Simulation summary

- V$_4$Pd$_5$ intermetallic in #139: r2SCAN meta-GGA maximum ρλ over the transport axes 32.5 ×10⁻¹⁶ Ω m²
- Ta3WRu2 in Imma: r2SCAN meta-GGA maximum ρλ over the transport axes 23.8 ×10⁻¹⁶ Ω m²
- In$_8$Ga$_6$Sn intermetallic in #148: r2SCAN meta-GGA maximum ρλ over the transport axes 14.3 ×10⁻¹⁶ Ω m²
- lanthanum gallium phosphide (La$_4$Ga$_2$P) in #12: r2SCAN meta-GGA maximum ρλ over the transport axes 41.4 ×10⁻¹⁶ Ω m², degree of transport spin polarisation 19 %
- CaCe3P4 in Cmmm: r2SCAN meta-GGA maximum ρλ over the transport axes 128 ×10⁻¹⁶ Ω m², degree of transport spin polarisation 57 %
- TaNb12Pt3 in Pmmm: r2SCAN meta-GGA maximum ρλ over the transport axes 25.4 ×10⁻¹⁶ Ω m²
- V8CrAl2 in C2/m: r2SCAN meta-GGA maximum ρλ over the transport axes 52.6 ×10⁻¹⁶ Ω m²
- NiAuTe2 in R-3m: r²SCAN+rVV10 maximum ρλ over the transport axes 281 ×10⁻¹⁶ Ω m²